Calculated properties

1. Ga7AlP8 in P-4m2: r2SCAN+D3(BJ) hole effective mass (harmonic mean over directions) 0.250 mₑ
2. KLaSn2O6 in P4/mmm, +3% uniaxial strain along [001], other dimensions held: PBEsol (remark: doubtful) hole effective mass (harmonic mean over directions) 1.857 mₑ
3. thallous iodide (TlI), isolated sheet, +0.5% equibiaxial in-plane strain: PBE hole effective mass (harmonic mean over directions) 0.358 mₑ, energy relative to the unstrained structure 0.246 meV/atom, average in-plane stress (tensile positive) 0.129 N/m
4. Cd3H4O5 in P-3m1: LDA (remark: doubtful) hole effective mass (harmonic mean over directions) 0.964 mₑ
5. Ca2YInSe5 in Cmc21: PBEsol hole effective mass (harmonic mean over directions) 0.715 mₑ
6. HfZrO4 in P-4m2, +2% uniaxial strain along [110]: vdW-DF2 (remark: doubtful) hole effective mass (harmonic mean over directions) 1.557 mₑ
7. ScInN<sub>2</sub> in P4/mmm, no. 123: LAK (remark: doubtful) hole effective mass (harmonic mean over directions) 0.559 mₑ
8. Pb<sub>2</sub>ZrSnO<sub>6</sub> in Pmm2, no. 25, uniaxial [100] strain of +1.5%, laterally clamped: r2SCAN (remark: doubtful) hole effective mass (harmonic mean over directions) 1.703 mₑ